1. Sc₃AuGa₂ (P4/mmm, no. 123): PET-OMat-S (machine-learned potential) elastic constant C44 61.01 GPa, Poisson's ratio (Hill average) 0.333, longitudinal speed of sound in a polycrystal 4.287 km/s, transverse speed of sound in a polycrystal 2.144 km/s, elastic Debye temperature 267.1 K
2. Ru2Ir2CuAl3 (R-3m): PET-OMAD-S (machine-learned potential) elastic constant C44 90.23 GPa, Poisson's ratio (Hill average) 0.297, longitudinal speed of sound in a polycrystal 5.553 km/s, transverse speed of sound in a polycrystal 2.984 km/s, elastic Debye temperature 420.9 K
3. MnCuGa (P6̄2m, no. 189): PET-OMat-S (machine-learned potential) elastic constant C44 56.40 GPa, Poisson's ratio (Hill average) 0.260, longitudinal speed of sound in a polycrystal 4.766 km/s, transverse speed of sound in a polycrystal 2.715 km/s, elastic Debye temperature 377.5 K
4. Hf₂FeIr₂CuGa₂ (P4̄m2, no. 115): MACE-MPA-0 (machine-learned potential) elastic constant C44 67.67 GPa, Poisson's ratio (Hill average) 0.383